First-principles data

| crystal | system | method | remark | transition-state energy of a proton's move on adsorption (relative to the separated reactants) [eV] |
|---|---|---|---|---|
| AlN(0001) with 3/4 ML NH2 and 1/4 ML NH3 on the top-layer Al atoms | reaction N-H* + MoCl5 → N-MoCl4* + HCl, 1.00 nm² cell | rev-vdW-DF2//r2SCAN+rVV10 | r2SCAN+rVV10 missed its lab check on barriers; a lower path may exist; a proton moves first, over the path's highest saddle; the polar slab has an unscreened field | -0.04 |